Simulation summary

Within HSE12, the neutral Pt_i defect in tetragonal Y2Pt4CuGe3 (space group P-4m2) (30-atom cell) is found to have a density of states N(E) averaged over approximately EF ± 0.4 eV of 0.296 states/eV per atom.
cubic Mo3Ir (space group Pm-3n) was studied in PBEsol, where its density of states N(E) averaged over approximately EF ± 0.4 eV equals 1.071 states/eV per atom.
Within r2SCAN, tetragonal Cr4ZnGaS8 (space group I-4m2) is found to have a density of states N(E) averaged over approximately EF ± 0.4 eV of 0.337 states/eV per atom, a spin polarisation near the Fermi level of 53.98 % and a maximum local spin moment of 2.975 μ_B.
The W_Ta defect (14-fold site) in tetragonal Ta3Cu2 (space group I4/mmm) (16.7% W) was studied in HSE06, where its density of states N(E) averaged over approximately EF ± 0.4 eV equals 0.396 states/eV per atom.
monoclinic Pt2Te3 (space group C2/m) was studied in vdW-DF-cx, where its density of states N(E) averaged over approximately EF ± 0.4 eV equals 0.351 states/eV per atom.
Within rVV10, the S_Se defect (site 3 of 4) in trigonal ordered PtSe1.6Te0.4 (space group P-3m1) (1 in 24) is found to have a density of states N(E) averaged over approximately EF ± 0.4 eV of 0.336 states/eV per atom.
Within vdW-DF-cx, monoclinic Lu4Sc2Zn5Si (space group Cm) is found to have a density of states N(E) averaged over approximately EF ± 0.4 eV of 0.691 states/eV per atom.
Within r2SCAN, Bi substituting for Pt (site 1 of 2) in D024 TiPt3 (space group P63/mmc) (1 in 24) is found to have a density of states N(E) averaged over approximately EF ± 0.4 eV of 0.578 states/eV per atom.
Pt4Pd5Ge4 (space group P-1) was studied in HSE06, where its density of states N(E) averaged over approximately EF ± 0.4 eV equals 0.248 states/eV per atom.
Within revTPSS, L21 TiCu2Al is found to have a density of states N(E) averaged over approximately EF ± 0.4 eV of 0.457 states/eV per atom.
Within PBEsol, a neutral He interstitial in Ag6NiF8 (space group R-3) (30-atom cell) is found to have a density of states N(E) averaged over approximately EF ± 0.4 eV of 0.342 states/eV per atom, a spin polarisation near the Fermi level of -53.42 %, a net magnetic moment of the simulation cell (spin only) of 4.127 μ_B and a maximum local spin moment of 1.660 μ_B.
Within MGGAC, the Nb_Zr defect in rhombohedral Zr2V3W (space group R-3m) (12.5% Nb) is found to have a density of states N(E) averaged over approximately EF ± 0.4 eV of 1.362 states/eV per atom.
tetragonal Sr11Ca (space group P4/mmm) was studied in LDA, where its density of states N(E) averaged over approximately EF ± 0.4 eV equals 1.556 states/eV per atom.
cubic Pd3TlH (space group Pm-3m) was studied in r2SCAN, where its density of states N(E) averaged over approximately EF ± 0.4 eV equals 0.120 states/eV per atom.
The Mo_Zr defect (7-fold site) in monoclinic Zr3CoSi3 (space group C2/m) (1 in 18) was studied in r2SCAN, where its density of states N(E) averaged over approximately EF ± 0.4 eV equals 0.516 states/eV per atom.
Within HSE06, Sn substituting for Sc in AlB2-type ScB2 (space group P6/mmm) (1 in 8) is found to have a density of states N(E) averaged over approximately EF ± 0.4 eV of 0.242 states/eV per atom.
The neutral Nb_W defect (site 1 of 2) in rhombohedral NbWS4 (space group R3m) (36-atom cell) was studied in r2SCAN, where its density of states N(E) averaged over approximately EF ± 0.4 eV equals 0.443 states/eV per atom.
FeAgO4 (space group I41/a) was studied in AM05, where its density of states N(E) averaged over approximately EF ± 0.4 eV equals 0.493 states/eV per atom.
The neutral V_F defect (next to 2 Ag) in monoclinic AgBi2F8 (space group C2/m) (33-atom cell) was studied in AM05, where its density of states N(E) averaged over approximately EF ± 0.4 eV equals 0.185 states/eV per atom.
tetragonal LaIrGe2Si (space group I4mm) was studied in HSE06, where its density of states N(E) averaged over approximately EF ± 0.4 eV equals 0.256 states/eV per atom.
Bi substituting for W in WMnFe4 (space group F-43m) (1 in 4) was studied in N12, where its density of states N(E) averaged over approximately EF ± 0.4 eV equals 1.207 states/eV per atom, its spin polarisation near the Fermi level equals -11.67 %, its net magnetic moment of the simulation cell (spin only) equals 35.96 μ_B and its maximum local spin moment equals 2.880 μ_B.
Within HSE06, tetragonal Pt3NiAl4 (space group P4/mmm) is found to have a density of states N(E) averaged over approximately EF ± 0.4 eV of 0.302 states/eV per atom.
orthorhombic Ag5Au3Sn (space group Imm2) was studied in HSE06, where its density of states N(E) averaged over approximately EF ± 0.4 eV equals 0.225 states/eV per atom and its mixing energy relative to Ag8Sn and Au8Sn in the I4/mmm structure equals -45.74 meV atom⁻¹.
Within PBEsol, a neutral Pt vacancy (site 2 of 3) in Pt5Cu3 (space group R-3m) (32-atom cell) is found to have a density of states N(E) averaged over approximately EF ± 0.4 eV of 0.726 states/eV per atom.
Within r2SCAN, the S_O defect in melanothallite (Cu2OCl2) (1 in 6) is found to have a density of states N(E) averaged over approximately EF ± 0.4 eV of 0.642 states/eV per atom.
Within TASK, the neutral V_P defect (5-fold site) in tetragonal Ca2ScRh7P3 (space group I-4m2) (26-atom cell) is found to have a density of states N(E) averaged over approximately EF ± 0.4 eV of 0.568 states/eV per atom.
Within LDA, the Li_Ge defect in hexagonal Y5Ge3 (space group P63/mcm) (16.7% Li) is found to have a density of states N(E) averaged over approximately EF ± 0.4 eV of 0.864 states/eV per atom.
Within HSE06, cubic ScAgZn2 (space group Fm-3m) is found to have a density of states N(E) averaged over approximately EF ± 0.4 eV of 0.300 states/eV per atom.
The Si_In defect in CsCl-type RhIn (6.25% Si) was studied in HISS, where its density of states N(E) averaged over approximately EF ± 0.4 eV equals 0.414 states/eV per atom.
trigonal NbVC (space group P3m1) was studied in optB88-vdW, where its density of states N(E) averaged over approximately EF ± 0.4 eV equals 0.644 states/eV per atom.
orthorhombic Fe5Ga3 (space group Cmmm) was studied in HSE06, where its density of states N(E) averaged over approximately EF ± 0.4 eV equals 0.280 states/eV per atom, its spin polarisation near the Fermi level equals -20.31 % and its maximum local spin moment equals 3.076 μ_B.
The Sn_Sb defect (site 3 of 3) in monoclinic Mo2Sb3 (space group C2/m) (1 in 18) was studied in r2SCAN (remark: doubtful: the average over energy may be far from the value at the Fermi level itself, and can even change the other way), where its density of states N(E) averaged over approximately EF ± 0.4 eV equals 0.447 states/eV per atom.